DFT results

an O vacancy with added H near the interface of amorphous HfO2 on amorphous SiO2, 2.7 Å into the amorphous HfO2 from interface 1
functional: HISS
remark: one site in one model; a metastable level in HSE06; the passivant doesn't stay bonded at the defect; a nearby site is lower; a lower state of another sort isn't counted; the same calculation in HSE06 missed its lab check
thermodynamic charge-state transition energy (+3/+2) measured from the valence band top of amorphous HfO₂: 4.48 eV